With PBEsol, we obtain for Tl2AsPF8 in C2 a G_Hill of 3.63 GPa, a VRH Young's modulus of 10.07 GPa, a highest Γ-point phonon frequency of the simulation cell of 747.6 cm^-1, a ΔE_mix vs. C2 TlAsF4 and C2 TlPF4 of 4.100 meV per atom, a νH of 0.389 and a longitudinal wave velocity of the polycrystalline aggregate of 2.006 km/s.

Calculations on Fe3PbSn2 in P6/mmm with HSE06 (remark: not the ground state; doubtful) yield a G_Hill of 42.77 GPa, a VRH Young's modulus of 107.2 GPa, a second-order elastic constant C11 of 145.8 GPa, a second-order elastic constant C12 of 51.47 GPa, a second-order elastic constant C13 of 25.23 GPa and a second-order elastic constant C33 of 158.0 GPa.

With PET-MAD-S 1.6 (machine-learned potential), we obtain for Ta5Pt3 in Cmmm a G_Hill of 48.38 GPa, a VRH Young's modulus of 134.6 GPa, a νH of 0.391, a longitudinal wave velocity of the polycrystalline aggregate of 3.824 km/s, a speed of sound (shear waves, polycrystal) of 1.618 km/s and a Debye temperature from elastic wave velocities of 212.9 K.

With PET-OMAD-S (machine-learned potential), we obtain for MgZn3Se2Te2 in Amm2 a G_Hill of 20.61 GPa, a VRH Young's modulus of 54.32 GPa, a νH of 0.318, a longitudinal wave velocity of the polycrystalline aggregate of 3.922 km/s, a speed of sound (shear waves, polycrystal) of 2.025 km/s and a Debye temperature from elastic wave velocities of 227.3 K.